Computed values

crystal  space group  case  theory  avg. NN distance r_NN [Å]  distance between the top and bottom atomic planes of the slab [Å]  separation of the closest pair of atoms [Å]
tetragonal IrO₂  P4₂/mnm, no. 136  (001) facet, film 6.3 angstroms in thickness  DFT-PBEsol  1.909  4.823  1.884
zinc-blende HfC  -  (110) facet, film 8.8 angstroms in thickness  DFT-PBEsol  2.110  6.943  2.085
CdO  Fm-3m  (001) surface, 14.1 Å film  DFT-r2SCAN  2.347  11.76  2.338
orthorhombic MoPt₂  Immm, no. 71  (001) facet, film 12.4 angstroms in thickness  DFT-PBEsol  2.697  10.84  2.674